| Compound | Space group | System | Theory | Remark | Result |
|---|---|---|---|---|---|
| Fe₂Bi₂O₇ | C2/m | - | DFT (PBEsol) | doubtful | mean distance to the nearest neighbour 1.843 Å |
| CsAuS₂ | P4/mbm | fixed RbAuS₂ cell | DFT (r2SCAN) | - | mean distance to the nearest neighbour 2.638 Å; mean distance from the Cs site to its 14 nearest neighbours 3.609 Å |
| Bi₂ZrO₅ | Cmc2₁ | fixed Bi₂TiO₅ cell | DFT (PBEsol) | - | mean distance to the nearest neighbour 2.056 Å; mean distance from the Zr site to its 4 nearest neighbours 1.958 Å |
| RuAu3 | Cmmm | on the lattice of RuRh3 | DFT (r2SCAN) | - | mean distance to the nearest neighbour 2.675 Å; mean distance from the Au site to its 12 nearest neighbours 2.683 Å |
| Mg₂MnHgTe₄ | P3m1 | fixed Mg₂CdHgTe₄ cell | hybrid DFT (HSE06) | - | mean distance to the nearest neighbour 2.814 Å; mean distance from the Mn site to its 4 nearest neighbours 2.798 Å |
| BeCd₂ZnSe₄ | R3m | fixed BeCd₂ZnS₄ cell | DFT (r2SCAN) | - | mean distance to the nearest neighbour 2.333 Å; mean distance from the Se site to its first shell of neighbours 2.378 Å |
| Ru₂CuAl | Pmmm | fixed Pt₂CuAl cell | DFT (r2SCAN) | - | mean distance to the nearest neighbour 2.633 Å; mean distance from the Ru site to its 12 nearest neighbours 2.703 Å |
| W3MoS2Se6 | P3m1 | +1.5% biaxial strain in the (0001) plane, other dimensions held | r²SCAN+D3(BJ) | - | mean distance to the nearest neighbour 2.508 Å; shortest distance from Se to its first shell of neighbours 2.527 Å; longest distance from Se to its first shell of neighbours 2.532 Å |
| AgAuI2 | P63/mmc | on the lattice of KAuI2 | DFT (r2SCAN) | - | mean distance to the nearest neighbour 2.838 Å; mean distance from the Ag site to its 6 nearest neighbours 3.542 Å |
| ThTlInF₆ | P6̄ | (0001) in-plane biaxial strain of +3%, no out-of-plane cell relaxation | DFT (r2SCAN) | - | mean distance to the nearest neighbour 2.472 Å; shortest distance from In to its first shell of neighbours 2.818 Å; longest distance from In to its first shell of neighbours 3.101 Å |
| 312 MAX phase Ti₃C₂Ge | - | (0001) in-plane biaxial strain of +1.6%, no out-of-plane cell relaxation | DFT (r2SCAN) | - | mean distance to the nearest neighbour 2.236 Å; shortest distance from C to its first shell of neighbours 2.106 Å; longest distance from C to its first shell of neighbours 2.221 Å |
| ScTaO4 | I-4m2 | -2.25% uniaxial strain along [001], other dimensions held | DFT (r2SCAN) | - | mean distance to the nearest neighbour 1.985 Å; shortest distance from Sc to its first shell of neighbours 2.042 Å; longest distance from Sc to its first shell of neighbours 2.211 Å |
| CsScO2 | P63/mmc | on the lattice of CsLuO2 | DFT (PBEsol) | - | mean distance to the nearest neighbour 2.441 Å; mean distance from the Sc site to its 6 nearest neighbours 2.234 Å |
| Rb₂Na₂SeTe | P4mm | fixed Cs₂Na₂SeTe cell | hybrid DFT (HSE06) | - | mean distance to the nearest neighbour 3.301 Å; mean distance from the Rb site to its 9 nearest neighbours 3.846 Å |
| 4H-silicon carbide | P6₃mc | shear strain of +4.5% between the [0001] and [11̄00] directions | hybrid DFT (HSE06) | - | mean distance to the nearest neighbour 1.870 Å; shortest distance from C to its first shell of neighbours 1.868 Å; longest distance from C to its first shell of neighbours 1.901 Å |
| Pd₅In | P6̄2m | fixed Ag₅In cell | DFT (r2SCAN) | - | mean distance to the nearest neighbour 2.923 Å; mean distance from the Pd site to its 12 nearest neighbours 2.937 Å |
| AgNi4Sn | F-43m | on the lattice of AgCu4Sn | DFT (PBEsol) | - | mean distance to the nearest neighbour 2.592 Å; mean distance from the Ni site to its 6 nearest neighbours 2.453 Å |
| RhNiHg₂ | P4/mmm | fixed RhNiZn₂ cell | DFT (r2SCAN) | - | mean distance to the nearest neighbour 2.534 Å; mean distance from the Hg site to its 8 nearest neighbours 2.534 Å |
| Pb₄Cd₂S₃Se₃ | C2/m | +2.25% [010] uniaxial strain, lateral dimensions fixed | hybrid DFT (HSE06) | - | mean distance to the nearest neighbour 2.859 Å; shortest distance from Pb to its first shell of neighbours 2.929 Å; longest distance from Pb to its first shell of neighbours 3.164 Å |
| Al₄AsSb₃ | P3m1 | +3% [0001] uniaxial strain, lateral dimensions fixed | DFT (r2SCAN) | - | mean distance to the nearest neighbour 2.618 Å; shortest distance from As to its first shell of neighbours 2.524 Å; longest distance from As to its first shell of neighbours 2.586 Å |
| YAlSbAsO₈ | I4̄m2 | fixed YScSbAsO₈ cell | DFT (r2SCAN) | - | mean distance to the nearest neighbour 1.861 Å; mean distance from the Al site to its 4 nearest neighbours 2.057 Å |
| Rb₂PbCd₂Te₄ | C2/m | fixed Rb₂PbCd₂Se₄ cell | hybrid DFT (HSE06) | - | mean distance to the nearest neighbour 2.976 Å; mean distance from the Te site to its first shell of neighbours 2.826 Å |
| CdAl₂S₄ (cadmium thioaluminate) | I4̄ | fixed CdAl₂Se₄ cell | DFT (r2SCAN) | - | mean distance to the nearest neighbour 2.349 Å; mean distance from the S site to its 3 nearest neighbours 2.416 Å |
| Au₅InF₈ | I4̄ | fixed Ag₅InF₈ cell | DFT (PBEsol) | - | mean distance to the nearest neighbour 2.214 Å; mean distance from the Au site to its first shell of neighbours 2.692 Å |